Simulation summary

* an isolated pair of neutral O and Ca atoms, lowest electronic state found, spin-unrestricted: scalar-relativistic MP2 (remark: unlike r2SCAN's) net number of unpaired spins (0.4 Å apart) 2, net number of unpaired spins (0.45 Å apart) 2
* free pair of neutral strontium and cadmium atoms, lowest state identified, spin-unrestricted SCF: scalar-relativistic r²SCAN net number of unpaired spins (0.8 Å apart) 2, net number of unpaired spins (0.9 Å apart) 2, net number of unpaired spins (1 Å apart) 2, net number of unpaired spins (1.1 Å apart) 2, net number of unpaired spins (1.2 Å apart) 2, net number of unpaired spins (1.3 Å apart) 2
* free pair of neutral helium and rhenium atoms, lowest state identified, spin-unrestricted SCF: scalar-relativistic LDA (remark: unlike r2SCAN's) net number of unpaired spins (1 Å apart) 1, net number of unpaired spins (1.1 Å apart) 1, net number of unpaired spins (1.5 Å apart) 3
* free pair of neutral cesium and lanthanum atoms, lowest state identified, spin-unrestricted SCF: scalar-relativistic r²SCAN (remark: spin-contaminated, so the true ground state's may differ) net number of unpaired spins (0.35 Å apart) 0.00, net number of unpaired spins (0.4 Å apart) 0.00, net number of unpaired spins (0.7 Å apart) 0.00, net number of unpaired spins (1.6 Å apart) 0.00, net number of unpaired spins (1.8 Å apart) 0.00, net number of unpaired spins (2 Å apart) 2
* an isolated pair of neutral He and Sr atoms, lowest electronic state found, spin-unrestricted: scalar-relativistic r²SCAN net number of unpaired spins (0.07 Å apart) 4, net number of unpaired spins (0.1 Å apart) 4, net number of unpaired spins (0.125 Å apart) 2, net number of unpaired spins (0.15 Å apart) 2, net number of unpaired spins (0.2 Å apart) 2, net number of unpaired spins (0.25 Å apart) 2
* free pair of neutral chlorine and vanadium atoms, lowest state identified, spin-unrestricted SCF: scalar-relativistic MP2 (remark: unlike r2SCAN's) net number of unpaired spins (0.8 Å apart) 0.00, net number of unpaired spins (0.9 Å apart) 0.00, net number of unpaired spins (1.1 Å apart) 4, net number of unpaired spins (1.2 Å apart) 2, net number of unpaired spins (1.3 Å apart) 2, net number of unpaired spins (1.4 Å apart) 2
* free pair of neutral silver and iodine atoms, lowest state identified, spin-unrestricted SCF: scalar-relativistic ωB97M-V (remark: unlike r2SCAN's) net number of unpaired spins (0.7 Å apart) 2
* an isolated pair of neutral F and Ni atoms, lowest electronic state found, spin-unrestricted: scalar-relativistic r²SCAN net number of unpaired spins (1.5 Å apart) 1
* an isolated pair of neutral Li and Pt atoms, lowest electronic state found, spin-unrestricted: scalar-relativistic r²SCAN net number of unpaired spins (0.4 Å apart) 1, net number of unpaired spins (0.45 Å apart) 1, net number of unpaired spins (0.5 Å apart) 1, net number of unpaired spins (0.6 Å apart) 1, net number of unpaired spins (0.7 Å apart) 1, net number of unpaired spins (0.8 Å apart) 1
* free pair of neutral strontium and niobium atoms, lowest state identified, spin-unrestricted SCF: scalar-relativistic r²SCAN net number of unpaired spins (0.7 Å apart) 1, net number of unpaired spins (0.8 Å apart) 1, net number of unpaired spins (0.9 Å apart) 1, net number of unpaired spins (1 Å apart) 3, net number of unpaired spins (1.1 Å apart) 1, net number of unpaired spins (1.2 Å apart) 3
* free pair of neutral strontium and bismuth atoms, lowest state identified, spin-unrestricted SCF: scalar-relativistic r²SCAN net number of unpaired spins (0.35 Å apart) 1, net number of unpaired spins (0.4 Å apart) 3, net number of unpaired spins (0.45 Å apart) 5, net number of unpaired spins (0.6 Å apart) 3, net number of unpaired spins (0.7 Å apart) 1, net number of unpaired spins (0.8 Å apart) 1
* free pair of neutral chlorine and krypton atoms, lowest state identified, spin-unrestricted SCF: scalar-relativistic r²SCAN net number of unpaired spins (0.5 Å apart) 3, net number of unpaired spins (0.6 Å apart) 3, net number of unpaired spins (0.7 Å apart) 3, net number of unpaired spins (0.8 Å apart) 1, net number of unpaired spins (0.9 Å apart) 1, net number of unpaired spins (1 Å apart) 1
* free pair of neutral helium and indium atoms, lowest state identified, spin-unrestricted SCF: scalar-relativistic r²SCAN net number of unpaired spins (2.2 Å apart) 1, net number of unpaired spins (2.4 Å apart) 1, net number of unpaired spins (2.6 Å apart) 1, net number of unpaired spins (2.8 Å apart) 1
* an isolated pair of neutral Ni and Te atoms, lowest electronic state found, spin-unrestricted: scalar-relativistic PBE0 (remark: unlike r2SCAN's) net number of unpaired spins (0.35 Å apart) 2, net number of unpaired spins (0.4 Å apart) 0.00, net number of unpaired spins (1.2 Å apart) 0.00
* free pair of neutral cobalt and technetium atoms, lowest state identified, spin-unrestricted SCF: scalar-relativistic r²SCAN net number of unpaired spins (1.5 Å apart) 4, net number of unpaired spins (1.6 Å apart) 4, net number of unpaired spins (1.8 Å apart) 4, net number of unpaired spins (2 Å apart) 6
* an isolated pair of neutral Ni and Mo atoms, lowest electronic state found, spin-unrestricted: scalar-relativistic PBE0 (remark: unlike r2SCAN's) net number of unpaired spins (2.2 Å apart) 6